Compound & Space group & Case & Theory & Calculated band-gap energy [eV] \\
\hline
Mn2GeCl6 & C2/m, #12 & keeping the Mn2GeBr6 lattice & PBEsol+DMFT & 3.98 \\
CaGaAlSe2TeS & P1, #1 & - & vdW-DF3-opt1 & 2.01 \\
HgGaCl4 & P-1, #2 & - & GW (G₀W₀@r2SCAN) & 5.19 \\
SrLaZn2Si2 & Pmma, #51 & - & HSE06 hybrid DFT & 0.00 \\